Calculated properties

| crystal | case | functional | remark | result |
|---|---|---|---|---|
| wurtzite-type AlN with lanthanum substituted on 33.3% of the cation sites | (0001) film, equibiaxial strain +3%, one SQS realization, cell contents Al₃₂La₁₆N₄₈ | LDA | not checked against measurements | longitudinal sound speed along c at open circuit 6.94 km/s |
| isolated neutral Ni–Mo atom pair | screened-to-unscreened ratio of the internuclear potential, for the lowest state found | scalar-relativistic r2SCAN | not checked against measurements | screening function (0.6 Å apart) 0.0358; screening function (0.7 Å apart) 0.0224; screening function (0.8 Å apart) 0.0144; screening function (0.9 Å apart) 0.00950; screening function (1 Å apart) 0.00634; screening function (1.1 Å apart) 0.00421 |
| regular O atom near the a-HfO₂/a-InGa₃Zn₂O₈ interface | 1.7 Å into the amorphous InGa3Zn2O8 from interface 2, total charge +1, reaction: O-H → H on another O, sought towards the channel's middle | r²SCAN | one path at one site in one model; not checked against measurements | forward barrier 0.41 eV; reverse barrier 1.04 eV; reaction energy (final less initial state) -0.63 eV |
| clean tungsten (110) surface | reaction Mo(C6H6)2 → Mo(C6H6)* + C6H6* at a full inhibitor layer of acetic acid (bound by AcOH → C2H3O2* + ½ H2; 7.4 per nm²), supercell area 1.48 nm², p_gas = 10 Pa | transition-state theory on rev-vdW-DF2//r2SCAN+rVV10 | not checked against measurements; a surface atom is drawn up, over an unknown barrier; from a constrained structure, not a true saddle; includes a rearrangement of the surface; its electronic state is in doubt; the inhibitors move aside, over an unknown barrier; with estimated vibrations | log10 of the rate constant of the reaction from the adsorbed state in s⁻¹ (250 °C) -79.1 |